DFT results

Calculations on a substitutional Sn impurity at the Al site in AlAg2Ca5 [#69] (on 1 of 4 sublattice sites) with SCAN+rVV10 (remark: doubtful: it includes the strain energy of another functional's geometry) yield a substitution energy of -1.44 eV. Calculations on a neutral C interstitial in Ga5PdLa [#123] (28-atom host supercell, chemical potentials taken from the elemental phases) with PET-OMAD-S (machine-learned potential) yield a formation energy E_f of 1.30 eV. With DFT-PBEsol, we obtain for a substitutional Ni impurity at the Zn site in ZnCaSi [#194] (on 1 of 8 sublattice sites) (remark: doubtful) a substitution energy of 0.07 eV. Calculations on Ni5Pd3Cu4Sn4 [Pmmm] with DFT (r2SCAN) yield an average distance from Ni to its 12 nearest neighbors of 2.701 Å.